Computed values

With GGA-PBEsol, we obtain for the (110) surface of FeCo3Ga2 (P4/mmm) (8.0 Å film) an E_vac − EF of 4.95 eV.
Calculations on Cl replacing S (site 3 of 6) in TiSn3S6Te2 (#156) (site fraction 1/24) with rVV10 yield a ΔE_sub of -0.40 eV.
Calculations on K2In3 (I4/mmm) with GGA-PBEsol yield a V/N of 34.8 Å^3/atom.
Calculations on Fe replacing Ni (next to 3 Ge and 3 Si) in ordered PtNiGe1.25Si0.75 (#8) (site fraction 1/8) with GGA-PBEsol yield a density of states N(E) averaged over approximately EF ± 0.4 eV of 0.314 states/eV per atom.
With GGA-PBEsol, we obtain for the (100) HfCo4As2 surface (#136) (thickness t = 10.4 Å) an E_vac − EF of 4.86 eV.
With r²SCAN, we obtain for ordered LaGaTeSe0.5S0.5 (#6) (remark: doubtful) an electron effective mass m* of 0.49 m₀.
With GGA-PBEsol, we obtain for Na replacing Ca (site 1 of 2) in Ca8AuBi5 (#82) (dopant: Na, 6.25%) a calculated largest Eg near the Fermi energy of 0.384 eV and a calculated energy separation between the highest filled and lowest empty states of 0.000 eV.
Calculations on the (110) Hf3CuC surface (#63) (thickness t = 6.3 Å) with HSE yield a calculated bandgap of 0.00 eV.
Calculations on MgInBr3 (#62) with LDA (remark: doubtful: it includes the strain energy of another functional's geometry) yield an E_form of -1.42 eV per atom.
With rSCAN, we obtain for Re substituting for Hf in HfS3 (P21/m) (1 in 8) a calculated energy separation between the highest filled and lowest empty states of 0.000 eV.
With GGA-PBEsol, we obtain for F substituting for O (site 4 of 4) in CaCuW2O8 (P-1) (1 in 32) a calculated largest Eg near the Fermi energy of 1.376 eV and a calculated energy separation between the highest filled and lowest empty states of 0.000 eV.
Calculations on Si replacing Ir in BaIr2 (#212) (site fraction 1/16) with r²SCAN yield a ΔE_sub of -0.94 eV.
Calculations on the (100) CaRh2GaGe surface (#107) (thickness t = 8.3 Å) with GGA-PBEsol yield a surface formation energy of 1.63 J/m^2.
Calculations on a neutral Sn vacancy (site 1 of 3) in Sr2AuCu3Sn4 (P-4m2) (30-atom cell, from the pure elements) with r2SCAN+SOC (remark: doubtful: it includes the strain energy of another functional's geometry) yield a defect formation energy of 1.19 eV.
Calculations on the (110) Au2CuSn4 surface (#12) (thickness t = 3.9 Å) with HSE yield an E_vac − EF of 4.35 eV.
With LAK, we obtain for the (10-10) ordered PbSnS1.5Se0.5 surface (#166) (thickness t = 6.0 Å) an E_vac − EF of 4.27 eV.
With r²SCAN, we obtain for the (110) surface of PdAuAgCu (P4mm) (4.0 Å film) a nearest-neighbor distance averaged over all atoms of 2.613 Å, a height difference between the highest and lowest nuclei in the film of 2.122 Å and a separation of the closest pair of atoms of 2.515 Å.
Calculations on Zn substituting for Cu in chalcopyrite CuGaSe2 (I-42d) (1 in 10) with HSE (remark: doubtful: it includes the strain energy of another functional's geometry) yield a ΔE_sub of 0.90 eV.
With r²SCAN, we obtain for a neutral Ni vacancy defect (next to 4 Al, 4 Cu and 4 Ni) in Ni3CuAl2 (#65) (36-atom supercell) a mean radial displacement of the defect's first coordination shell (positive outward) of -0.015 Å and a max. displacement of host atoms of 0.066 Å.
Calculations on Sb substituting for Mo (11-fold site) in Mo3Al8 (C2/m) (1 in 9) with r²SCAN yield a cell parameter a of 9.061 Å, a lattice constant b of 3.732 Å, a c lattice constant of 10.17 Å, a doped-site bond distance d_avg, averaged over the 11 nearest neighbours of 2.900 Å and a volume change per atom of 3.150 %.
With PET-OMat-S (machine-learned potential), we obtain for a neutral C antisite on the N site (next to 2 Cr and 4 Ti) in Ti4CrCN4 (#12) (30-atom supercell, referenced to the pure elements) (remark: not the ground state) a defect formation energy of 1.47 eV.
Calculations on La8Bi3Te4Se (#166) with r²SCAN yield a cell parameter a of 9.216 Å and a c lattice constant of 22.56 Å.
With LDA, we obtain for Ta replacing Nb in Nb4NiAs (#124) (site fraction 1/16) a density of states N(E) averaged over approximately EF ± 0.4 eV of 0.881 states/eV per atom.
Calculations on TaSi2C3 (#119) with GGA-PBEsol yield a V/N of 11.6 Å^3/atom.
With r2SCAN+D4, we obtain for a neutral Au vacancy defect (8-fold site) in Au4AgZn2Al (#166) (32-atom supercell) a density of states N(E) averaged over approximately EF ± 0.4 eV of 0.265 states/eV per atom.
With vdW-DF2, we obtain for a neutral B interstitial in Sn4As3S (#65) (32-atom supercell, referenced to the pure elements) (remark: doubtful: it includes the strain energy of another functional's geometry) a defect formation energy of 2.80 eV.
Calculations on HfZrPdS6 (#1) with PET-MAD-S 1.6 (machine-learned potential) yield an E_form of -1.23 eV per atom.
With r2SCAN+D3(BJ), we obtain for ScSbSe2S (#6) a hole effective mass mh* harmonically averaged over directions of 0.591 m₀ and an excess enthalpy over a mechanical mixture of P21/m ScSbSe3 and P21/m ScSbS3 of 5.750 meV/atom.
Calculations on Au4AgIn (#10) with GAM yield a density of states N(E) averaged over approximately EF ± 0.4 eV of 0.280 states/eV per atom.
Calculations on SbP3 (R3m) with rev-vdW-DF2 yield a density of states N(E) averaged over approximately EF ± 0.4 eV of 0.217 states/eV per atom.
With HSE, we obtain for a neutral Ti vacancy defect (site 4 of 4) in Ti4Ru2NiAl9 (#99) (32-atom supercell) a density of states N(E) averaged over approximately EF ± 0.4 eV of 0.450 states/eV per atom.
Calculations on the (001) surface of MgZn2 (C2/c) (9.6 Å film) with GGA-PBEsol yield a surface formation energy of 0.57 J/m^2.